Computed values

DyBi2O4I in P4/mmm by r²SCAN → strongest IR peak position 258 cm⁻¹, IR intensity of the most intense mode 4796 km/mol, total IR intensity 7567 km/mol, maximum polar-mode LO frequency ωLO 518 cm⁻¹
KSbP2Se6 in P21 by r2SCAN+rVV10 and r2SCAN → strongest IR peak position 517 cm⁻¹, IR intensity of the most intense mode 407 km/mol, total IR intensity 2125 km/mol, maximum polar-mode LO frequency ωLO 529 cm⁻¹
ZnFeSnF6 in C2 by r2SCAN+U and HSE06 → strongest IR peak position 274 cm⁻¹, IR intensity of the most intense mode 507 km/mol, total IR intensity 2821 km/mol, maximum polar-mode LO frequency ωLO 499 cm⁻¹
Cu(SCN)2 in P-1 by r2SCAN+rVV10 and HSE06 → strongest IR peak position 2159 cm⁻¹, IR intensity of the most intense mode 2973 km/mol, total IR intensity 3354 km/mol, maximum polar-mode LO frequency ωLO 2204 cm⁻¹
Ca3PCl3 in Pm-3m by r2SCAN+rVV10 and r2SCAN → strongest IR peak position 205 cm⁻¹, IR intensity of the most intense mode 1424 km/mol, total IR intensity 2531 km/mol, maximum polar-mode LO frequency ωLO 351 cm⁻¹
olivine-type Li2ZnCl4 by r²SCAN → strongest IR peak position 252 cm⁻¹, IR intensity of the most intense mode 321 km/mol, total IR intensity 1773 km/mol, maximum polar-mode LO frequency ωLO 370 cm⁻¹
inverse trirutile V2WO6 by PBEsol+U → strongest IR peak position 551 cm⁻¹, IR intensity of the most intense mode 5591 km/mol, total IR intensity 14832 km/mol, maximum polar-mode LO frequency ωLO 752 cm⁻¹
SrHBr in P4/nmm by r²SCAN → strongest IR peak position 747 cm⁻¹, IR intensity of the most intense mode 2055 km/mol, total IR intensity 3181 km/mol, maximum polar-mode LO frequency ωLO 1032 cm⁻¹
ReBr3 in R-3m by r2SCAN+rVV10 and r2SCAN → strongest IR peak position 242 cm⁻¹, IR intensity of the most intense mode 52.3 km/mol, total IR intensity 166 km/mol, maximum polar-mode LO frequency ωLO 279 cm⁻¹
AgTaWO6 in R3 by r²SCAN → strongest IR peak position 574 cm⁻¹, IR intensity of the most intense mode 5721 km/mol, total IR intensity 19491 km/mol, maximum polar-mode LO frequency ωLO 998 cm⁻¹
CuMg14ZnO16 in P4/mmm by r2SCAN and HSE06 → strongest IR peak position 396 cm⁻¹, IR intensity of the most intense mode 9238 km/mol, total IR intensity 19233 km/mol, maximum polar-mode LO frequency ωLO 704 cm⁻¹
Ba3Sc2MoO9 in P-3m1 by r²SCAN → strongest IR peak position 218 cm⁻¹, IR intensity of the most intense mode 4072 km/mol, total IR intensity 20510 km/mol, maximum polar-mode LO frequency ωLO 775 cm⁻¹
Li2Si2O5 in Pbcn by r²SCAN → strongest IR peak position 937 cm⁻¹, IR intensity of the most intense mode 965 km/mol, total IR intensity 5934 km/mol, maximum polar-mode LO frequency ωLO 1272 cm⁻¹
Mg3CdO4 in Pmmm by r²SCAN → strongest IR peak position 259 cm⁻¹, IR intensity of the most intense mode 1296 km/mol, total IR intensity 4951 km/mol, maximum polar-mode LO frequency ωLO 667 cm⁻¹
Ag2ZnSnTe4 in I-4 by r2SCAN+rVV10 and r2SCAN → strongest IR peak position 176 cm⁻¹, IR intensity of the most intense mode 254 km/mol, total IR intensity 774 km/mol, maximum polar-mode LO frequency ωLO 190 cm⁻¹
LuY15O24 in C2 by r²SCAN → strongest IR peak position 363 cm⁻¹, IR intensity of the most intense mode 4111 km/mol, total IR intensity 33337 km/mol, maximum polar-mode LO frequency ωLO 621 cm⁻¹
Sr2YFe2AlO7 in Ima2 by r2SCAN+U and HSE06 → strongest IR peak position 819 cm⁻¹, IR intensity of the most intense mode 1016 km/mol, total IR intensity 8968 km/mol, maximum polar-mode LO frequency ωLO 875 cm⁻¹
zircon-type PrVO4 by r²SCAN → strongest IR peak position 785 cm⁻¹, IR intensity of the most intense mode 2777 km/mol, total IR intensity 5755 km/mol, maximum polar-mode LO frequency ωLO 951 cm⁻¹
FeZrSbO6 in P312 by r2SCAN+U and HSE06 → strongest IR peak position 301 cm⁻¹, IR intensity of the most intense mode 2322 km/mol, total IR intensity 10512 km/mol, maximum polar-mode LO frequency ωLO 754 cm⁻¹
Hf3N4 in R-3m by r²SCAN → strongest IR peak position 199 cm⁻¹, IR intensity of the most intense mode 6703 km/mol, total IR intensity 13958 km/mol, maximum polar-mode LO frequency ωLO 785 cm⁻¹
2H-MoSe2 by r2SCAN+rVV10 and r2SCAN → strongest IR peak position 287 cm⁻¹, IR intensity of the most intense mode 85.4 km/mol, total IR intensity 95.3 km/mol, maximum polar-mode LO frequency ωLO 354 cm⁻¹
Cu2GeS3 in Cmc21 by r²SCAN → strongest IR peak position 404 cm⁻¹, IR intensity of the most intense mode 242 km/mol, total IR intensity 1227 km/mol, maximum polar-mode LO frequency ωLO 418 cm⁻¹
Ba2Mg(BO3)2 in R-3m by r²SCAN → strongest IR peak position 1228 cm⁻¹, IR intensity of the most intense mode 4477 km/mol, total IR intensity 7830 km/mol, maximum polar-mode LO frequency ωLO 1330 cm⁻¹
CaAgPO4 in Cmcm by r²SCAN → strongest IR peak position 1027 cm⁻¹, IR intensity of the most intense mode 1031 km/mol, total IR intensity 4539 km/mol, maximum polar-mode LO frequency ωLO 1116 cm⁻¹
anti-Ruddlesden-Popper Ca4Sb2O in I4/mmm by r2SCAN+rVV10 and r2SCAN → strongest IR peak position 353 cm⁻¹, IR intensity of the most intense mode 1583 km/mol, total IR intensity 3832 km/mol, maximum polar-mode LO frequency ωLO 399 cm⁻¹
LaInO3 in P63/mmc by r²SCAN → strongest IR peak position 284 cm⁻¹, IR intensity of the most intense mode 2321 km/mol, total IR intensity 3758 km/mol, maximum polar-mode LO frequency ωLO 631 cm⁻¹
BiAsO3 in P21/c by r2SCAN+rVV10 and r2SCAN → strongest IR peak position 469 cm⁻¹, IR intensity of the most intense mode 830 km/mol, total IR intensity 4373 km/mol, maximum polar-mode LO frequency ωLO 751 cm⁻¹
pre-perovskite PbTiO3 in I4/m by r²SCAN → strongest IR peak position 433 cm⁻¹, IR intensity of the most intense mode 1480 km/mol, total IR intensity 7034 km/mol, maximum polar-mode LO frequency ωLO 819 cm⁻¹
YSc2N3 in P-3m1 by r²SCAN → strongest IR peak position 254 cm⁻¹, IR intensity of the most intense mode 9286 km/mol, total IR intensity 14010 km/mol, maximum polar-mode LO frequency ωLO 625 cm⁻¹
BaI2 in P-62m by r2SCAN+rVV10 and r2SCAN → strongest IR peak position 101 cm⁻¹, IR intensity of the most intense mode 78.4 km/mol, total IR intensity 246 km/mol, maximum polar-mode LO frequency ωLO 130 cm⁻¹
double perovskite Ba2MnMoO6 in Fm-3m by r2SCAN+U and HSE06 → strongest IR peak position 557 cm⁻¹, IR intensity of the most intense mode 4205 km/mol, total IR intensity 12108 km/mol, maximum polar-mode LO frequency ωLO 712 cm⁻¹
TlTmTe2 in R-3m by r2SCAN+rVV10 and r2SCAN → strongest IR peak position 107 cm⁻¹, IR intensity of the most intense mode 487 km/mol, total IR intensity 738 km/mol, maximum polar-mode LO frequency ωLO 161 cm⁻¹